Simulation summary

We ran transition-state theory on r2SCAN+rVV10 with RPBE's prefactor on a single Ta adatom at a close-packed step of fcc Co(100) (remark: this method missed its lab check on barriers; the adatom is metastable, as it's lower once it enters or rearranges the surface) and found that its Γ_hop per path for step descent at 25 °C is 2e-08 s⁻¹, its Γ_hop per path for step descent at 100 °C is 0.00021 s⁻¹, its Γ_hop per path for step descent at 250 °C is 7.6 s⁻¹ and its Γ_hop per path for step descent at 400 °C is 2600 s⁻¹.

We ran transition-state theory on RPBE with PBEsol's prefactor on a single Hf adatom at a close-packed step of Ta(110) (remark: the same calculation in r2SCAN+rVV10 missed its lab check on barriers) and found that its Γ_hop per path for step descent at 25 °C is 5.7e-14 s⁻¹, its Γ_hop per path for step descent at 100 °C is 7.5e-09 s⁻¹, its Γ_hop per path for step descent at 250 °C is 0.0051 s⁻¹ and its Γ_hop per path for step descent at 400 °C is 8.8 s⁻¹.

We ran transition-state theory on r2SCAN+rVV10 on a single platinum adatom at a close-packed step of W(110) (remark: this method missed its lab check on barriers; a lower route may have been missed; the slab's magnetism may be an artefact) and found that its Γ_hop per path for step descent at 25 °C is 13 s⁻¹, its Γ_hop per path for step descent at 100 °C is 1800 s⁻¹, its Γ_hop per path for step descent at 250 °C is 530000 s⁻¹ and its Γ_hop per path for step descent at 400 °C is 1.2e+07 s⁻¹.

When an isolated Pt adatom at the B-type step (triangular microfacet) on Rh(111) is calculated with transition-state theory on PBEsol (remark: the same calculation in r2SCAN+rVV10 missed its lab check on barriers), the Γ_hop per path for step descent at 25 °C is 510 s⁻¹, the Γ_hop per path for step descent at 100 °C is 40000 s⁻¹, the Γ_hop per path for step descent at 250 °C is 5.7e+06 s⁻¹ and the Γ_hop per path for step descent at 400 °C is 9e+07 s⁻¹.

We ran transition-state theory on RPBE with PBEsol's prefactor on an isolated Ir adatom at the B-type step (triangular microfacet) on Hf(0001) (remark: the same calculation in r2SCAN+rVV10 missed its lab check on barriers; the adatom is metastable, as it's lower once it enters or rearranges the surface; the program warned about an electronic state) and found that its Γ_hop per path for step descent at 25 °C is 9.3e-20 s⁻¹, its Γ_hop per path for step descent at 100 °C is 1.9e-13 s⁻¹, its Γ_hop per path for step descent at 250 °C is 3e-06 s⁻¹ and its Γ_hop per path for step descent at 400 °C is 0.029 s⁻¹.

We ran transition-state theory on PBEsol with r2SCAN+rVV10's prefactor on a single In adatom at an A step (with a square microfacet) of Cu(111) (remark: the same calculation in r2SCAN+rVV10 missed its lab check on barriers) and found that its Γ_hop per path for step descent at 25 °C is 1.7e+07 s⁻¹, its Γ_hop per path for step descent at 100 °C is 1.5e+08 s⁻¹, its Γ_hop per path for step descent at 250 °C is 1.8e+09 s⁻¹ and its Γ_hop per path for step descent at 400 °C is 7e+09 s⁻¹.

We ran transition-state theory on PBEsol with r2SCAN+rVV10's prefactor on a single Au adatom at an A step (with a square microfacet) of Mg(0001) (remark: the same calculation in r2SCAN+rVV10 missed its lab check on barriers; the adatom is metastable, as it's lower once it enters or rearranges the surface) and found that its Γ_hop per path for step descent at 25 °C is 2.5e+06 s⁻¹, its Γ_hop per path for step descent at 100 °C is 3.7e+07 s⁻¹, its Γ_hop per path for step descent at 250 °C is 7.9e+08 s⁻¹ and its Γ_hop per path for step descent at 400 °C is 4.3e+09 s⁻¹.